DFT results

tungsten carbide (P-6m2), Sb in solid solution, rich limits from the elemental reference phases or the onset of spontaneous vacancy formation, neglecting secondary compound phases
functional: optB86b-vdW on r2SCAN geometries
remark: the same calculation in r2SCAN missed its lab check
equilibrium activation energy of diffusion by W vacancies, from its most stable site (W-rich): 9.92 eV
equilibrium activation energy of diffusion by C vacancies, from its most stable site (W-rich): 7.74 eV
equilibrium activation energy of diffusion by W vacancies, from its most stable site (C-rich): 9.42 eV
equilibrium activation energy of diffusion by C vacancies, from its most stable site (C-rich): 9.21 eV

W2C (P-31m), dissolved K, rich limits set by the pure elements or spontaneous vacancies, ignoring other compounds
functional: RPBE on r2SCAN geometries
remark: the same calculation in r2SCAN missed its lab check
equilibrium activation energy of diffusion by W vacancies, from its most stable site (W-rich): 4.01 eV
equilibrium activation energy of diffusion by W vacancies, from its most stable site (C-rich): 3.96 eV